DFT results

Within r2SCAN+rVV10, Fm-3m Cu(100) on R-3 CaSnF6(11-20) is found to have a shortest distance across of 2.08 Å and an interface dipole of 0.809 eV. magnesium aluminate (111) (Fd$\bar{3}$m) deposited on zinc germanium nitride (010) (Pna2$_{1}$) was studied in r2SCAN+rVV10 with HSE06 band edges, where its valence offset (film less substrate) equals -1.25 eV and its conduction offset (film less substrate) equals 2.75 eV. magnesium fluoride (100) (P4$_{2}$/mnm) deposited on InPS$_{4}$(100) (I$\bar{4}$), fit 2 was studied in r2SCAN+rVV10 with HSE06 band edges, where its valence offset (film less substrate) equals -4.06 eV and its conduction offset (film less substrate) equals 2.10 eV. PtCoO$_{2}$(0001) (R$\bar{3}$m) grown on gallium oxide (0001) (R$\bar{3}$c) was studied in r2SCAN+rVV10, where its shortest distance across equals 2.21 Å and its interface dipole equals 1.58 eV. W$_{5}$O$_{12}$ (Aem2) was studied in HSE06, where its calculated least direct gap equals 0.26 eV. Within r2SCAN, the Sc$_{3}$Ir–a-Al$_{2}$O$_{3}$ interface (remark: a learned potential made the glass; this method failed a lab check: effective work function on HfO₂) is found to have an effective work function of 3.42 eV. Mg$_{2}$ZrIr$_{2}$ (P4$_{1}$2$_{1}$2) was studied in r2SCAN, where its calculated band gap equals 0.00 eV. Within r2SCAN, Sr(BF4)2 (P-4n2) is found to have a bulk modulus of 13 GPa. aluminum(100) (Fm$\bar{3}$m) grown on AlGaN$_{2}$(010) (Pmc2$_{1}$) [wurtzite (10-10)], fit 4 was studied in r2SCAN+rVV10 (remark: this method failed a lab check: work of separation), where its work of separation equals 2.16 J/m². molybdenum(110) (Im$\bar{3}$m) grown on tungsten disulfide (0001) (P6$_{3}$/mmc) was studied in r2SCAN+rVV10, where its shortest distance across equals 2.45 Å and its interface dipole equals 0.0995 eV. F-43m ZnS(110) on Pbam Ca2SnO4(101) was studied in r2SCAN+rVV10, where its work of separation equals 0.870 J/m², its shortest distance across equals 1.95 Å and its interface dipole equals 1.63 eV. the In$_{0.125}$Ga$_{0.875}$As$_{0.8125}$P$_{0.1875}$/In$_{0.375}$Ga$_{0.625}$As$_{0.125}$P$_{0.875}$ heterojunction on a (001) GaAs substrate was studied in HSE06 with spin–orbit coupling, where its electron barrier from the first layer into the second equals 0.194 eV, its hole barrier from the first layer into the second equals 0.332 eV, its calculated first layer's gap equals 1.30 eV and its calculated second layer's gap equals 1.83 eV. Within HSE06, GeSi3O8 (C2) is found to have a calculated least direct gap of 6.84 eV. Within r2SCAN+rVV10, MgAg(110) (Pm$\bar{3}$m) grown on strontium sulfide (100) (Fm$\bar{3}$m) (remark: this method failed a lab check: work of separation) is found to have a work of separation of 0.577 J/m². Im-3m Mo(110) on Pnma YF3(010) was studied in r2SCAN+rVV10 (remark: this method failed a lab check: work of separation), where its work of separation equals 0.811 J/m². orthorhombic strontium hafnium oxide (Pnma) (partner: Al(001)) was studied in r2SCAN+rVV10, where its work of adhesion to Al(001) by r2SCAN+rVV10 equals 1.28 J/m² and its wetting ratio with Al(001) by r2SCAN+rVV10 equals 0.52. lanthanum monosulfide (100) (Fm$\bar{3}$m) grown on lanthanum monoselenide (100) (Fm$\bar{3}$m), fit 2 was studied in r2SCAN+rVV10, where its work of separation equals 0.725 J/m², its shortest distance across equals 3.00 Å and its contact potential equals -0.239 eV. Within r2SCAN+rVV10, P63/mmc AuSn(10-10) on Fm-3m NaCl(100) is found to have a shortest distance across of 3.23 Å and an interface dipole of 0.526 eV. gold(110) (Fm$\bar{3}$m)/phosphorus pentoxide (100) (Pnma) was studied in r2SCAN+rVV10 with HSE06 band edges (remark: this method failed a lab check: a barrier's change between two metals on one substrate), where its electron barrier equals 1.55 eV and its hole barrier equals 6.06 eV. Within r2SCAN+rVV10 with HSE06 band edges, monolayer PtSe2 on Mg(0001) (remark: the sheet didn't stay whole; this method failed a lab check: a barrier's change between two contacts, against spectra) is found to have an electron barrier of 1.32 eV and a hole barrier of 0.418 eV. the zirconium silicate (101)–molybdenum(110) interface was studied in r2SCAN+rVV10, where its spacing equals 2.15 Å. Within r2SCAN+rVV10, dimolybdenum carbide (111) (Pbcn) grown on ditungsten carbide (111) (Pbcn) is found to have a work of separation of 6.91 J/m², a shortest distance across of 2.09 Å and a contact potential of -0.304 eV. the In$_{0.625}$Al$_{0.375}$P/Ge$_{0.96875}$Sn$_{0.03125}$ heterojunction on a (110) GaAs substrate was studied in HSE06 with spin–orbit coupling, where its hole barrier from the first layer into the second equals -1.23 eV, its calculated first layer's gap equals 2.08 eV and its calculated second layer's gap equals 0.579 eV. barium zinc fluoride (010) (Cmc2$_{1}$) deposited on SrBiO$_{3}$(010) (P2$_{1}$/c) was studied in r2SCAN+rVV10 with HSE06 band edges, where its valence offset (film less substrate) equals -3.82 eV and its conduction offset (film less substrate) equals 2.26 eV. YGa2 (I41/amd) was studied in r2SCAN, where its net magnetic moment equals 0.00 μB/atom. the niobium pentoxide (100)–nickel(001) interface was studied in r2SCAN+rVV10 (remark: this method failed a lab check: a work of adhesion's change between two substrates), where its work of separation equals 1.47 J/m², its work of adhesion (at most twice the metal's surface energy) equals 1.47 J/m² and its contact angle equals 120 degrees. Within r2SCAN+rVV10, tantalum disulfide (0001) (P6$_{3}$/mmc) grown on tantalum nitride (11$\bar{2}$0) (P$\bar{6}$m2) is found to have a work of separation of 2.10 J/m², a shortest distance across of 2.41 Å and a contact potential of 1.47 eV. gallium arsenide (111)B (F$\bar{4}$3m) deposited on thallium indium diselenide (100) (I4/mcm) was studied in r2SCAN+rVV10 with HSE06 band edges, where its valence offset (film less substrate) equals -0.188 eV and its conduction offset (film less substrate) equals 0.169 eV. Within r2SCAN+rVV10 with HSE06 band edges, YCu$_{5}$(11$\bar{2}$1) (P6/mmm)/titanium dioxide (100) (P4$_{2}$/mnm) (remark: this method failed a lab check: a barrier's change between two metals on one substrate) is found to have an electron barrier of 0.472 eV and a hole barrier of 2.90 eV. Zr$_{3}$O(0001) (R$\bar{3}$c)/alumina(0001) (R$\bar{3}$c) was studied in r2SCAN+rVV10 with HSE06 band edges (remark: this method failed a lab check: a barrier's change between two metals on one substrate), where its electron barrier equals 3.87 eV and its hole barrier equals 4.33 eV. Within r2SCAN+rVV10, lanthanum lutetium oxide (100) (Pnma) grown on zinc selenide (110) (F$\bar{4}$3m) is found to have a work of separation of 1.20 J/m², a shortest distance across of 1.93 Å and an interface dipole of -0.997 eV. Within r2SCAN+rVV10, zinc sulfide (100) (F$\bar{4}$3m) grown on lanthanum disilicate (011) (P2$_{1}$/c), fit 2 is found to have a work of separation of 1.28 J/m², a shortest distance across of 1.97 Å and an interface dipole of 3.23 eV.